DFT-r2SCAN gives a Sc substitutional on Hf complexed with Cu at an interstitial site in monoclinic hafnia (P2<sub>1</sub>/c, no. 14) (net spin moment: 1 μB for charge +1, 0 μB for charge 0) (remark: the host also self-traps holes; such energies were too low in their lab check) an E<sub>em</sub>^vert (h⁺ capture, initial q = 0) of 0.56 eV and a vertical optical ionization energy, hole to the valence band, initial charge state +1 of 3.34 eV.